Simulation summary

crystalline Zr3AlN4 on an Al2O3 substrate, with 7 interfacial O atoms per nm²
functional: r2SCAN
remark: a learned potential made the glass; this method failed its lab check
effective workfunction Φ_eff: 4.424 eV